Simulation summary

[rSCAN] spinel ZnFe2O4 (Fd-3m) (remark: not the ground state): largest spin moment on one atom = 4.132 μB; vs experiment: ordered moment = 4 μB (spinel, for Fe, extrapolated to 0 K)
[DFT-PBE] indium oxide In2O3, (0001)-oriented film, about 10 Å thick: electron affinity = 5.05 eV
[optB88-vdW] TlBiSeTe (R3m, No. 160) (remark: doubtful: it includes the strain energy of another functional's geometry): formation energy = -0.36 eV/atom
[DFT-PBE] Mg3Cd (P63/mmc): density of states within about 0.2 eV of the Fermi level = 0.316 states/eV per atom